{"formula": "V_O + F near the interface of a-Al2O3 on a-InGaZnO4", "case": "depth in a-Al2O3 = 2.0 Å, relative to interface 1", "xc": "HSE06", "remark": "one site in one model; shallow levels aren't counted", "thermodynamically stable charge state for all Fermi levels in the gap of amorphous InGaZnO4 [e]": 1}
{"formula": "missing O atom with H added, near the boundary of amorphous SiO2 on amorphous InGaZnO4 (model 2)", "case": "depth in a-InGaZnO4 = 2.3 Å, relative to interface 1", "xc": "r²SCAN", "remark": "one site in one model; shallow levels aren't counted; the passivant doesn't stay bonded at the defect; a nearby site is lower; a lower state of another sort isn't counted; includes a wider rearrangement of the stack", "thermodynamically stable charge state for all Fermi levels in the gap of amorphous InGaZnO4 [e]": 3}
{"formula": "H interstitial near the amorphous HfO2/amorphous InGaZnO4 interface", "case": "d = 1.0 Å from interface 2 into a-InGaZnO4, bonding: 1 O (q = +1), 1 Hf + 1 In (q = -1)", "xc": "r²SCAN", "remark": "one site in one model; shallow levels aren't counted", "thermodynamically stable charge state for all Fermi levels in the gap of amorphous InGaZnO4 [e]": 1}